| Formula | Space group | System | Theory | Remark | Work function [eV] | experimental value |
|---|---|---|---|---|---|---|
| monoclinic NiLi2O3 | C2/m | (010) facet, film 4.2 angstroms in thickness | PBEsol+SOC | - | 5.41 | - |
| Ni2AuSn2Sb2 | R-3m | (10-11) surface, 3.7 Å film | r2SCAN | doubtful | 4.55 | - |
| orthorhombic AgPtLa2Mg4 | Amm2 | (010) facet, film 11.0 angstroms in thickness | HSE06 | - | 3.19 | - |
| hexagonal CrBaS3 | P63/mmc | (10-10) facet, film 11.4 angstroms in thickness | PBEsol | - | 4.09 | - |
| monoclinic ordered Hf0.5Ti0.5Ge2 | C2/m | (110) facet, film 8.9 angstroms in thickness | PBEsol | - | 4.36 | - |
| Ta2Nb5 | R-3m | (0001) surface, 13.3 Å film | r²SCAN+SOC | - | 3.89 | - |
| rhombohedral ordered InP0.25As0.75 | R-3m | (10-10) facet, film 5.7 angstroms in thickness | SG4 | - | 4.41 | - |
| rhombohedral Ni2Se3 | R-3c | (10-11) facet, film 10.0 angstroms in thickness | r²SCAN+rVV10 | - | 5.42 | - |
| orthorhombic NbTi3 | Amm2 | (010) facet, film 4.7 angstroms in thickness | r2SCAN | - | 3.38 | - |
| InPtRhSc | - | (100)-oriented film, ca. 11 Å thick, outermost indium exchanged for gallium | HSE06 | doubtful | 3.92 | - |
| hexagonal TaSi2 | - | (11-20) facet, film 5.6 angstroms in thickness | HSE06 | - | 4.14 | TaSi2 (P6222): work function 4.71 eV (298 K) |
| GaAg2Y8 | - | (100)-oriented film, approximately 8 Å thick, indexed in the ordered unit cell, with Cd on the outermost Ag sites | WC | - | 2.86 | - |
| Cs2TaBr6 | Fm-3m | (110) surface, 11.3 Å film | HSE06 | - | 3.81 | - |
| Cu2YLiP2 | - | (10-10)-oriented film, thickness: approx. 14 Å | HSE06 | - | 4.68 | - |
| monoclinic Ga4In5Zn | C2/m | (100) facet, film 8.4 angstroms in thickness | PBEsol | - | 4.07 | - |
| Ni2MgSi2 | - | (100)-oriented film, roughly 11 angstroms thick, using the ordered phase's crystallographic axes | HSE06 | - | 4.63 | - |